Within DFT-r2SCAN, Ni3Si4 in C2/m (+1.2% equibiaxial strain in (010)) is found to have an energy relative to the unstrained cell of 3.306 meV/atom and a mean in-plane stress, positive in tension of 3.446 GPa.

Within rev-vdW-DF2, Sb4Se3 in R-3m (+3% equibiaxial strain in (0001)) is found to have an energy relative to the unstrained cell of 11.24 meV/atom and a mean in-plane stress, positive in tension of 2.152 GPa.

Within DFT-HSE06, AlRhRuTi in F-43m (-2.4% equibiaxial strain in (110)) is found to have an energy relative to the unstrained cell of 27.11 meV/atom and a mean in-plane stress, positive in tension of -13.19 GPa.

HfSe3 in P21/m (+0.75% [010] uniaxial strain) was studied in rev-vdW-DF2, where its energy relative to the unstrained cell equals 0.403 meV/atom and its uniaxial stress, positive in tension equals 0.888 GPa.

Within SevenNet-l3i5 (machine-learned potential), Cr3Mo2C2 in C2/m (uniaxial [100] strain of +2.4%, laterally clamped) is found to have an energy relative to the unstrained cell of 7.479 meV/atom and a uniaxial stress, positive in tension of 9.184 GPa.

MnAg2 in C2/m (+1.5% biaxial strain in the (010) plane) was studied in PET-OMat-S (machine-learned potential), where its energy relative to the unstrained cell equals 1.555 meV/atom and its mean in-plane stress, positive in tension equals 0.961 GPa.

PbBa4SeI2 in P2/m (-1.5% equibiaxial strain in (001)) was studied in WC, where its energy relative to the unstrained cell equals 2.081 meV/atom and its mean in-plane stress, positive in tension equals -0.497 GPa.

X2-Sc2SiO5 in C2/c (+1.5% biaxial strain in the (001) plane) was studied in DFT-r2SCAN, where its energy relative to the unstrained cell equals 4.075 meV/atom and its mean in-plane stress, positive in tension equals 3.671 GPa.

CB4Cl6O in R3m (shear strain of +1.5% between the [0001] and [11-20] directions) was studied in rev-vdW-DF2, where its energy relative to the unstrained cell equals 0.062 meV/atom and its shear stress equals 0.062 GPa.

ordered In0.5Ga0.5Sb in P4/mmm (+3% [110] uniaxial strain) was studied in DFT-r2SCAN (remark: doubtful: the k-mesh, or the interpolation on it, may be too coarse), where its energy relative to the unstrained cell equals 7.089 meV/atom and its uniaxial stress, positive in tension equals 2.517 GPa.

Co3MoW2 in Pmm2 (+2.4% (010) biaxial strain, out-of-plane dimension fixed) was studied in HISS, where its energy relative to the unstrained cell equals 27.90 meV/atom and its mean in-plane stress, positive in tension equals 13.49 GPa.

Within EAM (force field), CuPtCo5 in I4mm (shear strain of +2.25% between the [110] and [001] directions) is found to have an energy relative to the unstrained cell of 1.780 meV/atom and a shear stress of 2.165 GPa.

Within DFT-r2SCAN, ordered Cr2FeAl0.5Ga0.5 in Pmmn (-2% equibiaxial strain in (010)) (remark: doubtful) is found to have an energy relative to the unstrained cell of 14.82 meV/atom.

Within DFT-PBEsol, Fe5CoNi2 in I4/mmm (-2% biaxial strain in the (001) plane) (remark: doubtful) is found to have an energy relative to the unstrained cell of 8.849 meV/atom.

TaCo2Si2 in I4/mmm (-2.4% equibiaxial strain in (100)) was studied in PET-OMat-S (machine-learned potential), where its energy relative to the unstrained cell equals 15.79 meV/atom and its mean in-plane stress, positive in tension equals -8.284 GPa.

Within MACE-MPA-0 (machine-learned potential), Pu2O2S in P-3m1 (+0.8% [0001] uniaxial strain) is found to have an energy relative to the unstrained cell of 0.511 meV/atom and a uniaxial stress, positive in tension of 1.186 GPa.

Within rev-vdW-DF2, Ge3As2Sb in C2/m (+3% (001) biaxial strain, out-of-plane dimension fixed) is found to have an energy relative to the unstrained cell of 14.58 meV/atom and a mean in-plane stress, positive in tension of 2.924 GPa.

Within DFT-PBEsol, ordered Cd0.125Hg0.375Mg0.5S0.25Se0.75 in Cm (-1% [010] uniaxial strain) is found to have an energy relative to the unstrained cell of 0.368 meV/atom and a uniaxial stress, positive in tension of -0.425 GPa.

Within PET-OMAD-S (machine-learned potential), Al4N2AsSb in Pmm2 (+2% equibiaxial strain in (100)) (remark: doubtful: it relaxed to a cell whose proportions differ from the given one's by over 8%) is found to have an energy relative to the unstrained cell of 5.261 meV/atom and a mean in-plane stress, positive in tension of 2.433 GPa.

AlZr3N in Cmcm (+1.6% equibiaxial strain in (010)) was studied in SevenNet-0 (machine-learned potential), where its energy relative to the unstrained cell equals 4.361 meV/atom and its mean in-plane stress, positive in tension equals 2.446 GPa.

Within SevenNet-l3i5 (machine-learned potential), 4H-ZnS in P63mc (+2% [0001] uniaxial strain) is found to have an energy relative to the unstrained cell of 2.628 meV/atom and a uniaxial stress, positive in tension of 2.087 GPa.

Within SevenNet-0 (machine-learned potential), Sn2Co in I4/mcm (uniaxial [100] strain of +3%, laterally clamped) is found to have an energy relative to the unstrained cell of 5.391 meV/atom and a uniaxial stress, positive in tension of 2.914 GPa.

Within DFT-PBEsol, Cu4CoNb in F-43m (-1.5% equibiaxial strain in (001)) is found to have an energy relative to the unstrained cell of 6.093 meV/atom and a mean in-plane stress, positive in tension of -5.511 GPa.

Within PET-MAD-S 1.6 (machine-learned potential), orthorhombic BeSiN2 in Pna21 (-0.5% equibiaxial strain in (010)) is found to have an energy relative to the unstrained cell of 0.796 meV/atom and a mean in-plane stress, positive in tension of -2.958 GPa.